DFT results

When the 151Eu nuclear gamma resonance (NGR) spectrum of orthorhombic Na2EuF6 [Amm2] is calculated with r2SCAN, the δ(Eu) relative to EuF3 is 8.0 mm/s.
When rhombohedral ordered Sn0.75Ge0.25Te [R3m] is calculated with r2SCAN+rVV10, the n(Sn 5s) per atom summed over filled states is 1.9, the centre of gravity of the occupied Sn 5s states with respect to the top of the valence band is -6.57 eV, the n(Sn 5p) per atom summed over filled states is 2.0, the n(Ge 4s) per atom summed over filled states is 1.9, the centre of gravity of the occupied Ge 4s states with respect to the top of the valence band is -7.80 eV and the n(Ge 4p) per atom summed over filled states is 2.2.
When orthorhombic PrPd2Ge [Pnma] is calculated with r2SCAN, the real part ε1 of the complex permittivity for 633 nm light is -0.21 and the ε″(633 nm) is 23.
We ran r2SCAN+rVV10 on orthorhombic CeAmPo6 [Amm2] and found that its modulus of the Ce atomic spin moment with SO coupling is 0.92 Bohr magnetons, its modulus of the Am atomic spin moment with SO coupling is 6.26 Bohr magnetons and its total ms (with SOC) is 7.09 μB per formula unit.
When KAg3Cl6 [Cmmm] is calculated with r2SCAN+rVV10, the closest Ag–Cl contact distance is 2.42 Å and the closest K–Cl contact distance is 3.15 Å.
We ran r2SCAN+U on monoclinic Ca2MnRuO6 [P21/m] and found that its m(Mn) is 3.29 Bohr magnetons and its m(Ru) is -1.42 Bohr magnetons.
We ran r2SCAN+rVV10 on tetragonal CsAuBr2Cl [I4/mmm] and found that its n(Cs 5p) per atom summed over filled states is 6.0, its centre of gravity of the occupied Cs 5p states with respect to the top of the valence band is -7.47 eV, its n(Au 5d) per atom summed over filled states is 9.4, its centre of gravity of the occupied Au 5d states with respect to the top of the valence band is -3.51 eV, its n(Br 4p) per atom summed over filled states is 5.4 and its centre of gravity of the occupied Br 4p states with respect to the top of the valence band is -2.47 eV.
When tetragonal Ag3NpF8 [I4/mmm] is calculated with r2SCAN+U, the spectral width of the hyperbolic regime is 0.03 eV and the mean interband ε″ (800–2500 nm) is 0.99.
When hexagonal BaRh3Cu2 [P6/mmm] is calculated with r2SCAN, the calculated E_gap is 0.00 eV.
When orthorhombic Y3Rh2Zn9 [Immm] is calculated with r2SCAN, the n(Y 4d) per atom summed over filled states is 2.6, the EF-referenced center of mass of the occupied Y 4d partial DOS is -2.25 eV, the n(Rh 4d) per atom summed over filled states is 8.7, the EF-referenced center of mass of the occupied Rh 4d partial DOS is -2.29 eV, the n(Zn 3d) per atom summed over filled states is 10 and the EF-referenced center of mass of the occupied Zn 3d partial DOS is -7.40 eV.
We ran r2SCAN on orthorhombic Sc2ZrRu [Immm] and found that its unscreened intraband plasma energy is 3.99 eV, its lowest of the three principal unscreened plasma energies is 3.55 eV, its lowest plasmon energy ħω_pl is 9.09 eV, its solar absorptivity of the opaque material is 46 %, its daylight transmittance of a 10 nm film is 23 % and its spectral width of the hyperbolic regime is 0.00 eV.
We ran r2SCAN+rVV10 on rhombohedral La8P3Se4S [R-3m] and found that its ρλ figure of merit along the worst transport axis is 27.4 ×10⁻¹⁶ Ω m².
We ran r2SCAN on monoclinic Sr2NiAs2 [C2/m] and found that its ⟨q_Bader⟩(Sr) is 1.39 e, its ⟨q_Bader⟩(Ni) is -0.31 e and its ⟨q_Bader⟩(As) is -1.24 e.
When Y2Ga3Sn3 [Pmmm] is calculated with r2SCAN, the ωp is 5.73 eV, the root-mean-square Fermi velocity is 8.78 ×10⁵ m/s, the resistivity–mean free path product (ρλ) is 14.3 ×10⁻¹⁶ Ω m², the minimum plasma frequency is 4.83 eV, the plasma frequency along the direction where it is highest is 6.14 eV and the resistivity–mean free path product along the best axis is 12.7 ×10⁻¹⁶ Ω m².
When cubic Ba2PdPtZn6 [Fm-3m] is calculated with r2SCAN, the absorption cross section per particle volume (C_abs/V) for a small sphere immersed in water, 400 to 700 nm is 13 μm²/μm³ and the absorption cross section per particle volume (C_abs/V) for a small sphere immersed in water, 700 to 1350 nm is 8.9 μm²/μm³.
When orthorhombic BaIr2In3 [Cmcm] is calculated with r2SCAN, the Ba 5d projected DOS at the Fermi level (states/eV per Ba atom) is 0.50, the Ir 5d projected DOS at the Fermi level (states/eV per Ir atom) is 0.53, the In 5s projected DOS at the Fermi level (states/eV per In atom) is 0.029 and the In 5p projected DOS at the Fermi level (states/eV per In atom) is 0.28.
When monoclinic CaCuSbTe3 [P21/m] is calculated with r2SCAN+rVV10, the elastic tensor component C11 is 46.2 GPa, the elastic tensor component C12 is 25.0 GPa, the elastic tensor component C13 is 38.9 GPa, the elastic tensor component C22 is 89.7 GPa, the elastic tensor component C23 is 22.8 GPa and the elastic tensor component C33 is 56.0 GPa.
We ran r2SCAN on hexagonal YbHgPb [P63/mmc] and found that its Yb 5d projected DOS at the Fermi level (states/eV per Yb atom) is 0.58, its Yb 4f projected DOS at the Fermi level (states/eV per Yb atom) is 0.63, its Hg 5d projected DOS at the Fermi level (states/eV per Hg atom) is 0.042, its Pb 6s projected DOS at the Fermi level (states/eV per Pb atom) is 0.030 and its Pb 6p projected DOS at the Fermi level (states/eV per Pb atom) is 0.68.
When monoclinic Rb3VO3Se [P21/m] is calculated with r2SCAN + SOC, the hole-band spin splitting is 0.00 meV, the VB spin-splitting coefficient α is 0.00 eV Å, the spin splitting ΔCB is 0.00 meV and the k-linear conduction-band spin-splitting coefficient is 0.00 eV Å.
When Zr5Si2Sb2 [Cmce] is calculated with r2SCAN, the Zr 4d projected DOS at the Fermi level (states/eV per Zr atom) is 0.71, the Si 3p projected DOS at the Fermi level (states/eV per Si atom) is 0.096, the Sb 5s projected DOS at the Fermi level (states/eV per Sb atom) is 0.009 and the Sb 5p projected DOS at the Fermi level (states/eV per Sb atom) is 0.11.
We ran r2SCAN on tetragonal CaIn15Sn4 [P4/mmm] and found that its real part ε1 of the complex permittivity for 633 nm light is -40 and its ε″(633 nm) is 22.
We ran r2SCAN on tetragonal CaNiGeH [P4/nmm] and found that its Ni NQCC (absolute value) is 1.88 MHz, its highest-frequency Ni NQR line is 0.938 MHz, its electric field gradient (EFG) Vzz at germanium nuclei is 3.70 ×10²¹ V/m², its asymmetry parameter of the electric field gradient at Ge is 0.00, its Ge NQCC (absolute value) is 17.5 MHz and its highest-frequency Ge NQR line is 2.92 MHz.
When monoclinic Pd3Au2Sb2 [C2/m] is calculated with r2SCAN, the elastic tensor component C44 is 10.8 GPa, the elastic tensor component C55 is 7.9 GPa, the elastic tensor component C66 is 25.5 GPa, the elastic tensor component C15 is -6.9 GPa, the elastic tensor component C25 is 3.8 GPa and the elastic tensor component C35 is 10.4 GPa.
When monoclinic BiTeO4 [C2/c] is calculated with r2SCAN, the imaginary dielectric function ε2 (interband only) at 3 eV is 2.1 and the imaginary dielectric function ε2 (interband only) at 5 eV is 3.2.